transition-state theory on PBE0-D3(BJ) gives the gas-phase reaction InMe2(NiPr2) → InHMe2 + iPrN=CMe2 (remark: not checked against measurements) a base-10 logarithm of the high-pressure limiting rate constant (in s⁻¹) at 200 °C of 0.0 and a base-10 logarithm of the high-pressure limiting rate constant (in s⁻¹) at 300 °C of 2.4.